First-principles data

When an ordered monolayer of the amine C18H39N (R-NH2 → RNH2*, R = octadecyl) on unfunctionalized AlN(10-10) (3.24 molecules/nm², 1 per cell) is calculated with optB88-vdW on rev-vdW-DF2 geometries (remark: not checked against measurements; protons moved, so the layer isn't quite the equation's product), the per-molecule reaction energy ΔE_r (from the uncoated surface and gaseous reactant, ΔE_r < 0 favorable) is -4.55 eV.

When CH2C(O)O(ads) → CHC(O)O(ads) + H(ads) on the Ir(100) surface is calculated with harmonic transition-state theory on rev-vdW-DF2 (remark: this method missed its lab check on barriers), the log10(k_f/s⁻¹) at 200 °C is 9.1, the log10(k_f/s⁻¹) at 300 °C is 9.9, the log10(k_f/s⁻¹) at 400 °C is 10.5 and the log10 of the backward rate constant in site⁻¹ s⁻¹ at 300 °C and unit coverages is 6.3.

We ran DFT (r2SCAN) on aluminum-site magnesium (MgAl) in cubic InAl3As4 (P-43m, no. 215) (ordered alloy) and found that its Bader charge on Mg for defect charge state q = 0 is 1.59 e and its Bader charge on Mg for defect charge state q = -1 is 1.60 e.

We ran r²SCAN+rVV10 on a Cl atom (bonded to Hf; Cl-Hf 2.31 Å; one of 2 alike) of intact adsorbed HfCl4 on clean, symmetrically dimerized (2×1) diamond(100) surface (coverage = 0.99/nm2) (remark: a lower magnetic state wasn't used) and found that its z coordinate relative to the highest non-hydrogen atom of the slab without adsorbate is 2.6 angstrom.

When diffusion of the Si self-interstitial along the coincidence interface of tetragonal MoSi2(110) with N-terminated TiN(111) (surface cell ratio 4:9, misorientation 0.1°, ε1 = 0.9% and ε2 = 0.6% in TiN) is calculated with RPBE (remark: the same calculation in r2SCAN missed its lab check; an idealized interface), the migration barrier in the easiest direction minus the bulk's, plus the segregation energy is -4.62 eV.

When an O atom (bonded to H and C, and to Ti of the surface; donating an H bond to O) of intact adsorbed acetylacetone (enol) on clean anatase TiO2(101) (coverage = 0.86/nm2) is calculated with PBEsol ΔSCF on r²SCAN+rVV10 geometries (remark: not checked against measurements), the core-level O 1s binding-energy shift relative to O bonded to H and C in gaseous Hacac is 0.48 eV.

We ran BEEF-vdW on rev-vdW-DF2 geometries on an ordered monolayer of the sulfonic acid C6H6O3S (R-SO3H → RSO3* + H*, R = phenyl, H* on a surface anion) on bare tetragonal SrTiO3(001), SrO-ended (remark: this kind of calculation missed its lab check; at one density or more, includes a rearrangement of the surface) and found that its packing density with the lowest energy per molecule among 2.2, 3.3 and 4.95 is 2.20 molecules/nm².

We ran HSE06 on r²SCAN geometries on an O atom (bonded to 1 In and 3 Zn; to 1 In and 4 Zn without the defect; 2.90 Å from the defect) at interstitial H (charge -1; as H on metal; nearest metals Zn at 1.6 Å, Zn at 1.7 Å, Zn at 2.9 Å, Zn at 3.2 Å and Zn at 3.2 Å) in amorphous In-Zn mixed oxide with a molar In-to-Zn ratio of 1:5 (remark: such values missed their lab check; a learned potential made the glass; usually not the lowest form at this charge; includes a lasting rearrangement of the glass) and found that its electric quadrupole coupling constant C_Q of the O-17 nucleus is 1.85 MHz.

When the reaction Ti(HCl)CpNCl* → TiCpNCl* + HCl* on N/Ti-terminated TiN(100) is calculated with harmonic transition-state theory on RPBE//rev-vdW-DF2 (remark: no saddle was found on the path; a reactant or product has no intact minimum), the log10(k_f/s⁻¹) at 200 °C is 11.8, the log10(k_f/s⁻¹) at 300 °C is 12.2 and the log10(k_f/s⁻¹) at 400 °C is 12.5.

When an O atom (bonded to 2 Ga at 1.80 to 1.82 Å) in amorphous In-Ga mixed oxide with a molar In-to-Ga ratio of 1:5 (quenched structure 5, no defects) is calculated with LAK on r²SCAN geometries (remark: such values missed their lab check; a learned potential made the glass), the electric quadrupole coupling constant C_Q of the O-17 nucleus is -4.64 MHz.

When a Ga atom (bonded to 4 O at 1.82 to 1.88 Å) in amorphous Ga-Zn mixed oxide with a molar Ga-to-Zn ratio of 1:5 (quenched structure 4, no defects) is calculated with LAK on r²SCAN geometries (remark: such values missed their lab check; a learned potential made the glass), the C_Q(⁷¹Ga) is 9.7 MHz.

We ran r²SCAN ΔSCF on r²SCAN+rVV10 geometries on a Sn atom (bonded to 4 N, and to 2 O of the surface) of intact adsorbed Sn(NMe2)4 on bare, unpassivated (-111) surface of the monoclinic polymorph of ZrO2 (coverage = 0.75/nm2) (remark: its lab check passed, but had no case like this; its calibration, in a metal, may not carry over) and found that its Sn 3d5/2 binding energy (referenced to the vacuum level of the adsorbate-free surface, calibrated to one measured line) is 490.92 eV.

When a gallium monovacancy neighboring gallium-site manganese (VGa–MnGa) in α-gallium mononitride (charge 0, spin 5/2, about Cs symmetry, nucleus: Ga with 4 N at 1.92 to 1.95 Å, 5.54 Å from the atom with the most spin, mean of 2 alike) is calculated with PBEsol on HSE06 geometries (remark: may be spin-contaminated; not a gapped ground state in this method), the ⁶⁹Ga quadrupolar coupling constant C_Q is 10.6 MHz and the Voronoi spin population of the atom is -0.002 electrons.

We ran DFT (r2SCAN) on arsenic-site carbon neighboring arsenic-site carbon (CAs–CAs) in zinc-blende boron monoarsenide (charge 0, Cs symmetry, local vibrational mode: the 8th highest of 12 found about its light atoms, in a phonon gap) (remark: its lab check passed, but had no case like this; the structure may be metastable in r2SCAN; a nearby empty level may soften the modes too much; further local modes may be missing) and found that its harmonic vibrational wavenumber is 421 cm⁻¹ and its harmonic frequency with both ¹²C atoms of the defect replaced by ¹³C is 415 cm⁻¹.

When an added Cl atom (bonded to 1 Si at 2.07 Å; 0.4 Å into the amorphous SiO2 from the Si0.5Ge0.5/SiO2 interface at the channel's upper face) at a Si dangling bond (backed by one Ge, one O and one Si) with added Cl (charge 0; 0.2 Å into the Si0.5Ge0.5 from the Si0.5Ge0.5/SiO2 interface at the channel's upper face) in a stack of HfO2/SiO2 on s-Si0.5Ge0.5(001) (pseudomorphic to Si) is calculated with r²SCAN ΔSCF on HSE06 geometries (remark: atoms' shifts narrowly missed their lab check; one small model of the interface; the alloy is an ordered stand-in), the Cl 2p3/2 line position on the binding-energy scale (Si0.5Ge0.5 VBM at zero, calibrated to one measured line) is 199.22 eV.

We ran r²SCAN on r²SCAN+rVV10 geometries on an F atom (bonded to 3 La of the surface) of reacted HF (split into F (on La) and H (on O)) on bare (0001)-oriented slab of hexagonal La2O3 (coverage = 0.83/nm2) (remark: other products may be lower) and found that its Bader effective charge of fluorine in the ground state is -0.83 e.